{"formula": "a-Al2O3 slab with 7.2 surface OH per nm²", "case": "reaction C7H18NO3Si* + H* → C7H19NO3Si at a full inhibitor layer of (3-aminopropyl)triethoxysilane (bound by APTES + H* → SiC7H18NO2* + C2H6O; 0.9 per nm²), 1.11 nm² periodic slab model", "xc": "transition-state theory on optB88-vdW//r²SCAN+rVV10", "remark": "r2SCAN+rVV10 missed its lab check on layers' densities and losses; one patch of a glass that a learned potential made; the slab has a lower form", "Arrhenius activation energy of the forward reaction (250 °C) [eV]": 0.67, "log10 of the rate constant of the forward reaction in s⁻¹ (250 °C)": 6.7, "log10 of the reverse rate constant in s⁻¹ (250 °C)": 10.8, "Arrhenius activation energy of desorption of the gaseous product (250 °C) [eV]": 2.04, "log10 of the rate constant of desorption of the gaseous product in s⁻¹ (250 °C)": 0.0}
{"formula": "dimerized (100) face of Si0.5Ge0.5 (2×1 reconstruction, every dimer atom singly H-terminated)", "case": "(cyclopentadienyl)tris(dimethylamido)hafnium adsorbed, 1.22 nm² periodic slab model", "xc": "optB88-vdW//r²SCAN+rVV10", "remark": "not checked against measurements; one random arrangement of the alloy", "molecular adsorption energy (negative if bound) [eV]": -0.86}
{"formula": "amorphous WO3 with 4.1 OH per nm² (a model of tungsten's native oxide), carrying the product of O-H* + Ru(dmbd)(CO)3 → O-Ru(CO)3(dmbd·H)*", "case": "reaction Ru(CO)3(dmbd·H)* + H2 → Ru(CO)2(dmbd·H)(H2)* + CO, 1.46 nm² periodic slab model", "xc": "rev-vdW-DF2//r²SCAN+rVV10", "remark": "not checked against measurements; one patch of a glass that a learned potential made; the ligand could probably leave far faster unaided; the saddle may be that of another motion", "activation barrier (from the adsorbed state) [eV]": 1.40, "transition-state energy (relative to the separated reactants) [eV]": 1.28}
{"formula": "clean Ru(0001) surface", "case": "bis(cyclopentadienyl)cobalt adsorbed on a full inhibitor layer of (dimethylamino)trimethylsilane (bound by SiMe3(NMe2) → SiC5H14N* + ½ H2; 1.9 per nm²), 1.57 nm² periodic slab model", "xc": "optB88-vdW//r²SCAN+rVV10", "remark": "not checked against measurements", "molecular adsorption energy (negative if bound) [eV]": -0.75}
{"formula": "clean Cu(111) surface", "case": "(benzene)(1,3-cyclohexadiene)ruthenium adsorbed, 0.88 nm² periodic slab model", "xc": "transition-state theory on rev-vdW-DF2//r²SCAN+rVV10", "remark": "this method missed its lab check on desorption", "Arrhenius activation energy of molecular desorption (250 °C) [eV]": 0.58, "log10 of the rate constant of molecular desorption in s⁻¹ (150 °C)": 10.2, "log10 of the rate constant of molecular desorption in s⁻¹ (250 °C)": 11.5, "log10 of the rate constant of molecular desorption in s⁻¹ (350 °C)": 12.4, "log10 of the rate constant of molecular desorption in s⁻¹ (450 °C)": 13.0}
{"formula": "a-SiO2 slab with 4.1 surface OH per nm²", "case": "bis(hexafluoroacetylacetonato)copper adsorbed, 2.90 nm² periodic slab model", "xc": "r²SCAN+rVV10", "remark": "one patch of a glass that a learned potential made; the slab has a lower form", "shortest distance from the molecule's Cu to the surface's O [Å]": 2.37, "net Bader charge of the adsorbed molecule [e]": -0.06}
{"formula": "a-HfO2 slab with 6.7 surface OH per nm²", "case": "reaction O-[C3H9Si]* + HfCpCl3 → O-Hf(C5H5)Cl2* + [C3H9Si]Cl (HfCpCl3 = trichloro(cyclopentadienyl)hafnium) at a full inhibitor layer of (dimethylamino)trimethylsilane (bound by SiMe3(NMe2) + H* → SiC3H9* + C2H7N; 2.5 per nm²), surface cell area 1.19 nm², p = 10 Pa", "xc": "transition-state theory on optB88-vdW//r²SCAN+rVV10", "remark": "not checked against measurements; one patch of a glass that a learned potential made; with estimated vibrations", "log10 of the rate constant of the reaction from the adsorbed state in s⁻¹ (250 °C)": -11.5}
{"formula": "clean NiSi(010) (Pnma setting, b the shortest axis)", "case": "MoF6 adsorbed, 1.13 nm² periodic slab model", "xc": "r²SCAN+rVV10", "remark": "a lower, reacted state exists; the adsorbed molecule has a nearly broken bond; the slab has a lower form", "shortest distance from the molecule's F to the surface's Si [Å]": 1.67, "shortest distance from the molecule's F to the surface's Ni [Å]": 2.12, "elongation of the molecule's most stretched Mo-F bond on adsorption [%]": 23, "net Bader charge of the adsorbed molecule [e]": -1.78}
{"formula": "clean Co(0001) surface", "case": "reaction [C4H7O]* + MoCl5 → Cl* + [C4H7O]MoCl4* at a full inhibitor layer of butanal (bound by butanal → C4H7O* + ½ H2; 6.1 per nm²), 1.47 nm² periodic slab model", "xc": "rev-vdW-DF2//r²SCAN+rVV10", "remark": "not checked against measurements; a structure isn't fully relaxed; the top may be a constrained point on the way into the layer; the true top may be higher", "transition-state energy (relative to the separated reactants) [eV]": 2.83}
{"formula": "clean W(110) surface", "case": "reaction C4H9S* + H2O → BuSH + OH* at a full inhibitor layer of butanethiol (bound by BuSH → C4H9S* + ½ H2; 6.1 per nm²), surface cell area 1.48 nm², p = 10 Pa", "xc": "transition-state theory on optB88-vdW//r²SCAN+rVV10", "remark": "r2SCAN+rVV10 missed its lab check on layers' densities and losses; includes a rearrangement of the surface; the loss may only thin the layer", "log10 of the net rate per site in s⁻¹, ignoring competing reactions (150 °C)": -10.2, "log10 of the net rate per site in s⁻¹, ignoring competing reactions (250 °C)": -7.0, "log10 of the net rate per site in s⁻¹, ignoring competing reactions (350 °C)": -4.9, "log10 of the net rate per site in s⁻¹, ignoring competing reactions (450 °C)": -3.3}
{"formula": "pristine RuO2(110)", "case": "reaction HfCl4 → HfCl3* + Cl*, surface cell area 1.18 nm², p = 10 Pa", "xc": "transition-state theory on r²SCAN+rVV10", "remark": "this method missed its lab check on sticking probabilities; r2SCAN+rVV10's magnetism here may be an artefact", "Arrhenius activation energy of the reaction from the adsorbed state (250 °C) [eV]": 0.14, "log10 of the prefactor of the reaction from the adsorbed state in s⁻¹ (250 °C)": 12.6, "log10 of the rate constant of the reaction from the adsorbed state in s⁻¹ (250 °C)": 11.3, "log10 of the reverse rate constant in s⁻¹ (250 °C)": 1.5, "log10 of the reaction probability per collision (250 °C)": 0.0}
{"formula": "clean Mo(110) surface", "case": "reaction [C4H9S]* + ZnEt2 → Et* + [C4H9S]ZnEt (ZnEt2 = diethylzinc) at a full inhibitor layer of butanethiol (bound by BuSH → C4H9S* + ½ H2; 5.9 per nm²), 1.54 nm² periodic slab model", "xc": "optB88-vdW//r²SCAN+rVV10", "remark": "not checked against measurements", "reaction energy (from the separated reactants to the separated products) [eV]": 3.00}